Simulation summary

crystal; space group; case; functional; result
Ba2MnZrO6; Fm-3m, #225; -; r²SCAN+U; "rms displacement along one axis at 298 K (Ba) 0.068 Å; rms displacement along one axis at 298 K (Mn) 0.051 Å; rms displacement along one axis at 298 K (Zr) 0.054 Å; rms displacement along one axis at 298 K (O) 0.074 Å"
LiInSiO4; Pnma; -; r2SCAN meta-GGA; "electron Frohlich coupling 1.96; electron polaron binding 140 meV; electron polaron mass 0.61 m_e; hole Frohlich coupling 6.64; mean longitudinal polar phonon 70 meV"
Cu2GaAlS4; I-4, #82; holes; r²SCAN with spin–orbit coupling; highest power factor over relaxation time (with a coefficient of at least 100 microvolt per K, 300 K) 13 ×10¹⁰ W/(m K² s)
Cd(N2H5)2(SO4)2; P-1, #2; electrons in the conduction band; r²SCAN with spin–orbit coupling; "Seebeck coefficient at 300 K (doping 1e+18 per cm³) -476 μV/K; Seebeck coefficient at 300 K (doping 1e+19 per cm³) -281 μV/K; Seebeck coefficient at 300 K (doping 1e+20 per cm³) -110 μV/K; Seebeck coefficient at 300 K (doping 1e+21 per cm³) -26 μV/K"
Ba3HfV2O9; C2; at 300 K; r²SCAN+U; "lattice thermal conductivity within one 100 nm grain (a) 3.5 W/(m K); lattice thermal conductivity within one 100 nm grain (b) 3.4 W/(m K); lattice thermal conductivity within one 100 nm grain (c) 3.5 W/(m K)"
GeTaF7; P21, #4; -; r2SCAN meta-GGA; "refractive indices for light polarised (along b) 1.646; refractive indices for light polarised (at θ = 74° from z and φ = 180° from x) 1.656; refractive indices for light polarised (at θ = 16° from z and φ = 0° from x) 1.696"
Ag2HgGeS4; I-42m, #121; -; r2SCAN meta-GGA; "elastic constant (C11) 73.2 GPa; elastic constant (C12) 54.9 GPa; elastic constant (C13) 53.9 GPa; elastic constant (C33) 77.0 GPa; elastic constant (C44) 19.8 GPa; elastic constant (C66) 25.8 GPa"
In7AlP8; F-43m, #216; XPS P 2p signal, reference: CoP, in space group 62; r2SCAN meta-GGA; "binding energy from the valence band top 127.59 eV; binding energy shift -1.91 eV; initial state part of the shift -2.28 eV; screening part of the shift 0.37 eV"